With rev-vdW-DF2, we obtain for the reaction Ti(C6H6)2* → Ti(C6H6)* + C6H6* on Si-terminated C54-TiSi2(111) precovered with 3.9 N(CH3)2 per nm² (1.82 nm² cell) (remark: the barrier may be too high, as the path starts above the reactants' lowest state; the layer rearranges into a higher form than its reference, and a lower one may exist; the search may have missed a lower arrangement of the layer; DFT didn't follow the whole path) a d(Ti–C) at the transition state for the bond being cleaved of 2.29 Å, an abs(ν_imag) at the TS, rigid slab of 117 cm-1, a net atomic Bader charges summed over the adsorbate in the transition state of 0.39 e and an E_ZPE(TS) − E_ZPE(IS) of 0.04 eV.